* interstitial O in amorphous In-Ga-Zn oxide (In:Ga:Zn = 1:2:1), at a site where it rests at charge 0 as a peroxide ion, with O bonded to Ga at 1.87 Å, Zn at 2.22 Å, and O bonded to Zn at 1.96 Å, In at 2.15 Å: HSE06 (remark: a learned potential made the glass; not checked against measurements, and a related check on crystals missed; a single hole may be bound too weakly; one site in one model; includes a lasting rearrangement of the glass) effective Hubbard correlation energy U of the defect -0.68 eV
* near-interfacial silicon vacancy in a SiO$_2$/Si$_{0.75}$Ge$_{0.25}$ heterostructure ((110) orientation, Si$_{0.75}$Ge$_{0.25}$ strained in plane to match silicon), 0.8 Å into the Si0.75Ge0.25 from interface 1, at a site bonded to 1 O + 3 Si: TASK (remark: one site in one model; includes a wider rearrangement of the stack; a charge may be bound only by the small cell; the same calculation in HSE06 missed its lab check) disproportionation energy U_eff for 2 D^q → D^(q+1) + D^(q−1), q = 0 0.63 eV, disproportionation energy U_eff for 2 D^q → D^(q+1) + D^(q−1), q = -1 0.84 eV
* substitutional C on the Si site near the SiO$_2$/4H-SiC(11-20) interface, 0.6 Å into the amorphous SiO2 from interface 2, at a site bonded to 1 C + 3 O: HSE06 (remark: one site in one model; involves a charge that breaks a bond of the interface's own; this method missed its lab check) disproportionation energy U_eff for 2 D^q → D^(q+1) + D^(q−1), q = 0 2.23 eV
* Si vacancy near the interface of nitrided SiO2 on Si(110), 2.7 Å into the Si from interface 1, at a site bonded to 4 Si: r2SCAN (remark: one site in one model; a nearby site is lower; a lower state of another sort isn't counted; the defect moves or rebonds away from this site; includes a wider rearrangement of the stack; its rebonding leaves an atom further out short of a bond; not converged with the cell's size; the same calculation in HSE06 missed its lab check) disproportionation energy U_eff for 2 D^q → D^(q+1) + D^(q−1), q = +1 0.36 eV, disproportionation energy U_eff for 2 D^q → D^(q+1) + D^(q−1), q = 0 0.76 eV
* interstitial O near the interfaces of Hf$_{0.5}$Zr$_{0.5}$O$_2$ on an interfacial SiO$_2$ layer on Si(001), 1.5 Å into the amorphous SiO2 from interface 3, the second interface of SiO2 with Hf0.5Zr0.5O2, bonded to 1 O + 1 Si at charge 0, bonded to 2 Si at charge -2: TASK (remark: one site in one model; not converged with the cell's size; the same calculation in HSE06 missed its lab check) disproportionation energy U_eff for 2 D^q → D^(q+1) + D^(q−1), q = -1 -0.22 eV
* H_i in the interface region of Al$_2$O$_3$ on In-terminated InP(001), 0.3 Å into the InP from interface 2, the lower cation-terminated (001) face of InP against Al2O3, bonded to 1 O at charge +1, bonded to 1 O at charge -1: HSE06 (remark: one site in one model; includes a wider rearrangement of the stack; the H stays a proton, with its electrons on the stack's own atoms; not converged with the cell's size; this method missed its lab check) disproportionation energy U_eff for 2 D^q → D^(q+1) + D^(q−1), q = 0 0.12 eV
* V_O near the a-La$_2$O$_3$/a-HfO$_2$ interface, 2.3 Å into the amorphous La2O3 from interface 1, at a site bonded to 4 La: r2SCAN (remark: one site in one model; a lower electronic state wasn't relaxed; includes a wider rearrangement of the stack; a lower structure may be missing; the same calculation in HSE06 missed its lab check) disproportionation energy U_eff for 2 D^q → D^(q+1) + D^(q−1), q = +1 -0.04 eV
* O vacancy near the interface of SiO2 on Si3N4 (model 2), 4.2 Å into the amorphous SiO2 from interface 1, at a site bonded to 2 Si: HSE06 (remark: one site in one model; this method missed its lab check) disproportionation energy U_eff for 2 D^q → D^(q+1) + D^(q−1), q = +1 -3.48 eV
* C interstitial near the amorphous HfO$_2$/amorphous InGaZn$_4$O$_7$ interface, 4.5 Å into the amorphous InGaZn4O7 from interface 2, bonded to 3 O at charge +4, bonded to 1 Ga + 2 O at charge +2: HISS (remark: one site in one model; includes a wider rearrangement of the stack; the defect moves or rebonds away from this site; not converged with the cell's size; the same calculation in HSE06 missed its lab check) disproportionation energy U_eff for 2 D^q → D^(q+1) + D^(q−1), q = +3 -0.78 eV
* tungsten vacancy close to the a-HfO$_2$/ML-WS$_2$ interface, 3.1 Å into the monolayer WS2 from interface 2, at a site bonded to 6 S: HISS (remark: one site in one model; includes a wider rearrangement of the stack; the carrier is trapped on other atoms nearby; not converged with the cell's size; the same calculation in HSE06 missed its lab check) disproportionation energy U_eff for 2 D^q → D^(q+1) + D^(q−1), q = +2 0.18 eV
* arsenic vacancy near the interface of (110)-oriented GaAs with HfO$_2$, 3.1 Å into the GaAs from interface 1, the upper (110) face of GaAs against HfO2, at a site bonded to 4 Ga: r2SCAN (remark: one site in one model; the defect moves or rebonds away from this site; the same calculation in HSE06 missed its lab check) disproportionation energy U_eff for 2 D^q → D^(q+1) + D^(q−1), q = 0 -0.34 eV, disproportionation energy U_eff for 2 D^q → D^(q+1) + D^(q−1), q = -1 0.93 eV
* a Si vacancy near the interface of SiO2 on relaxed Si0.5Ge0.5(001), 0.8 Å into the Si0.5Ge0.5 from interface 2, at a site bonded to 1 Ge + 2 O + 1 Si: TASK (remark: one site in one model; the defect moves or rebonds away from this site; the same calculation in HSE06 missed its lab check) disproportionation energy U_eff for 2 D^q → D^(q+1) + D^(q−1), q = -1 0.52 eV